DFT results

Compound; Method; r(Nb–C) of the reacting bond in the first reactant [angstrom]; Mayer bond order (MBO) of the reactive Nb–C bond in the first reactant; Nb partial charge in the first reactant (Hirshfeld scheme) [e]; Internuclear distance of the reacting H–Si bond in the second reactant [angstrom]; H–Si Mayer bond order in the second reactant (reacting bond)
homogeneous gas-phase silylation step Nb(CH3)3Cl2 + SiH4 → Nb(SiH3)(CH3)2Cl2 + CH4; ωB97X-D3(BJ); 2.13; 1.13; 0.79; 1.48; 0.96